DFT results

[DFT-HSE06] BaO9Sr2Ti3 (P-3m1, #164): calculated widest gap near the Fermi level = 3.324 eV, calculated gap between filled and empty levels = 3.324 eV
[HSE06@PBE] calcium fluoride (CaF2), slab cut parallel to the (111) plane, ca. 13 Å thick, outermost fluorine exchanged for bromine: calculated band gap = 5.4 eV
[DFT (LDA)] InAl4As4Sb (Imm2), (010) surface, 8.2 Å film: ionization potential = 5.2 eV
[DFT-PBEsol] GaB5Sb5As (Cm) (remark: doubtful: it includes the strain energy of another functional's geometry): energy of mixing from GaB5As6 and GaB5Sb6 in the Cm structure = 17.09 meV/atom
[DFT-PBEsol] AlBaHSi (P3m1, #156): calculated smallest direct gap = 1.186 eV
[DFT-PBEsol] C6Si5Sn (Pm, #6): calculated band gap = 0.8 eV
[DFT-PBE] Co2Fe3Pt (P2/m, #10), (100) surface, 19.0 Å slab: net magnetic moment = 2.1 μB per atom
[PET-OMat-S (machine-learned potential)] B2Sc6SnTl (Fm-3m, #225): transverse speed of sound in a polycrystal = 3.516 km/s, elastic Debye temperature = 423.2 K
[DFT-PBEsol] SeTe (P4/mmm, #123), (001) surface, 9.4 Å slab: work function = 4.4 eV
[r2SCAN+D3(BJ)] AsCd2I (P3m1, #156): calculated smallest direct gap = 0.150 eV
[DFT-PBE] Ga2NiPt (P4/mmm, #123): density of states within about 0.2 eV of the Fermi level = 0.451 states/eV per atom, mean Fermi velocity = 6.544 10⁵ m/s
[MACE-MPA-0 (machine-learned potential)] BaCaGa8 (Cmmm): bulk modulus = 42 GPa
[DFT-r2SCAN] C4GeSi5 (Cm, #8), As_C defect (site 3 of 4), 1/12 substitution: density of states within about 0.4 eV of the Fermi level = 0.122 states/eV per atom
[DFT-PBE] bismuth niobate (BiNbO4) (P2/c, #13): static dielectric constant = 63 [measured: BiNbO4 (phase not stated): static permittivity = 43 (ceramic, at microwave frequency)]
[DFT-PBE] Al2InN6Sc2Y (C2, #5): calculated band gap = 1.5 eV
[DFT (LDA)] Na3Pb2 (C2/m, #12): lowest optical phonon at the zone centre (negative if imaginary) = 41.96 cm⁻¹
[DFT-HSE06] MoO6W (P4mm, #99), P_O defect (next to 1 W), biaxial ε_∥ = +1.5% on (001), 16.7% P (remark: doubtful: the moment doesn't fit the electron count, so bands are partly filled on this k-mesh): calculated gap between filled and empty levels = 0.000 eV, net spin moment of the cell = 1.222 μB, largest spin moment on one atom = 0.534 μB
[PET-OMat-S (machine-learned potential)] GeSiW (Cmcm, #63) (remark: without LO-TO splitting): highest zone-center phonon frequency = 360 cm⁻¹
[DFT-PBEsol] AlGa5N6 (Cm, #8): lattice constant a = 11.68 Å, lattice constant b = 3.170 Å, lattice constant c = 7.529 Å
[r2SCAN+D4] BiSbTe3 (R-3m): calculated band gap = 0.5 eV
[DFT (LDA)] Ni2In3 (P-3m1), (0001) surface, 15.8 Å film: density of states within about 0.2 eV of the Fermi level = 0.376 states/eV per atom
[r2SCAN+D3(BJ)] Hf3S2Se2Te2 (C2/m, #12), 2D sheet, 2-layer: cleavage energy = 0.3 J/m²
[SCC-DFTB (tight binding)] Ag (R-3m), (11-20) surface, 4.3 Å film: density of states within about 0.2 eV of the Fermi level = 0.320 states/eV per atom
[DFT-PBEsol] As4In6PSb (Cm, #8): lattice constant a = 7.479 Å, lattice constant b = 12.95 Å, lattice constant c = 7.108 Å, density = 5.505 g/cm³, mean distance to the nearest neighbour = 2.614 Å, β of the conventional cell = 90.00 °